Calculated properties

| Formula | Symmetry | System | Theory | Valence band maximum below the vacuum level [eV] |
|---|---|---|---|---|
| CsOH·3H2O | No. 14 | (10-1) slab, outermost layer H, subsurface CsH, from the bulk band edges | r2SCAN+rVV10 | 6.00 |
| RbMgCl3 | No. 194 | (10-10) slab, outermost layer half a plane of Rb2Cl2, subsurface 2 Cl, from the bulk band edges | r2SCAN+rVV10 | 6.82 |
| AgMg2GaTe4 | No. 121 | (110) slab, outermost layer Te, subsurface 2 Mg, from the bulk band edges | HSE | 5.94 |
| Ag3InAl2Se6 | No. 82 | (105) slab, outermost layer InSe, subsurface Se, from the bulk band edges | HSE | 6.27 |
| BeGeP2 | I-42d | (001) surface, ending in half a plane of P over BeGe, from the bulk band edges | HSE | 5.98 |
| NiSi64 | No. 215 | (111) slab, outermost layer 16 Si, subsurface 16 Si, 16 Si, 16 Si and Ni, from the bulk band edges | r²SCAN | 5.20 |
| GdBiO4 | No. 14 | (210) slab, outermost layer 2 O (out of 3 O), subsurface O, O, O, O (out of 3 O) and O, from the bulk band edges | r²SCAN | 6.63 |
| Sr2CaSbN | No. 123 | (001) slab, outermost layer half a plane of Sr2N, subsurface CaSb, from the bulk band edges | HSE | 2.12 |
| BaMnP2O7 | No. 14 | (001) slab, outermost layer O, subsurface Ba, from the bulk band edges | r2SCAN+U | 5.63 |
| orthorhombic perovskite GdGaO3 | - | (001) slab, outermost layer O, subsurface 2 O and Gd, from the bulk band edges | r²SCAN | 6.24 |
| C20H12FeN8Pd | No. 2 | (-111) slab, outermost layer H, subsurface H (out of CH), half a plane of N, half a plane of C, C, half a plane of N, C (out of CH), CH2 and C, from the bulk band edges | HSE | 5.80 |
| Rb2MnTe2 | No. 72 | (010) slab, outermost layer Rb, subsurface Te, from the bulk band edges | HSE | 4.05 |